Calculations on CoNi6Cu (P4/mmm) (+1.6% uniaxial deformation along [001]) with r2SCAN yield an electronic density of states near the Fermi level (within about 0.2 eV) of 0.919 states/eV per atom, a spin polarization P close to the Fermi level of -66.42 % and a max. atomic spin moment ms of 1.985 μB.
Calculations on A15 Cr3Ir (+0.8% uniaxial deformation along [110]) with PBEsol yield an electronic density of states near the Fermi level (within about 0.2 eV) of 1.486 states/eV per atom, an elastic strain energy of 0.667 meV per atom and a uniaxial tensile stress (negative in compression) of 2.234 GPa.
With PBEsol+SOC, we obtain for GaAl2N2Sb (P3m1) (remark: doubtful) an electronic density of states near the Fermi level (within about 0.2 eV) of 0.182 states/eV per atom.
With vdW-DF-cx, we obtain for YI (P-3m1) an electronic density of states near the Fermi level (within about 0.2 eV) of 1.392 states/eV per atom, a ⟨vF⟩ of 2.089 10⁵ m/s, an isotropic shear modulus μ (Hill approximation) of 14.55 GPa, a Young's modulus (Voigt–Reuss–Hill average) of 37.12 GPa, an elastic modulus C11 of 59.40 GPa and an elastic modulus C12 of 25.27 GPa.
Calculations on DyScTe2 (R-3m) with PBE yield an electronic density of states near the Fermi level (within about 0.2 eV) of 4.310 states/eV per atom, a ⟨vF⟩ of 0.613 10⁵ m/s, a spin polarization P close to the Fermi level of -88.23 % and a max. atomic spin moment ms of 4.493 μB.
With r²SCAN+rVV10, we obtain for NaMoS3 (Pm-3m) an electronic density of states near the Fermi level (within about 0.2 eV) of 0.477 states/eV per atom.
Calculations on FeCl2 (R-3m) (under biaxial strain of +1.5% in the (0001) plane) with PBEsol yield an electronic density of states near the Fermi level (within about 0.2 eV) of 0.818 states/eV per atom, a ⟨vF⟩ of 1.487 10⁵ m/s, a spin polarization P close to the Fermi level of -100 % and a max. atomic spin moment ms of 3.428 μB. In experiments on unstrained FeCl2 (hexagonal, R-3m), the ordered moment is 4.4 μB (for Fe, neutron diffraction).
Calculations on La2CdSi (Amm2) with r2SCAN (remark: doubtful: the average over energy may be far from the value at the Fermi level itself, and can even change the other way) yield an electronic density of states near the Fermi level (within about 0.2 eV) of 0.928 states/eV per atom.
Calculations on Ru2CoNiAl4 (Cmmm) with PBEsol yield an electronic density of states near the Fermi level (within about 0.2 eV) of 0.470 states/eV per atom.
Calculations on WMo2GeSi5 (Cm) (-3.6% uniaxial strain along [010]) with LAK yield an electronic density of states near the Fermi level (within about 0.2 eV) of 0.068 states/eV per atom.
Calculations on ScSbSeTe2 (R3m) ((0001) in-plane biaxial strain of -3%, no out-of-plane cell relaxation) with LDA (remark: doubtful) yield an electronic density of states near the Fermi level (within about 0.2 eV) of 0.049 states/eV per atom.
Calculations on CdSiSeTe2 (R3m) with LDA (remark: doubtful: the k-mesh, or the interpolation on it, may be too coarse) yield an electronic density of states near the Fermi level (within about 0.2 eV) of 0.385 states/eV per atom.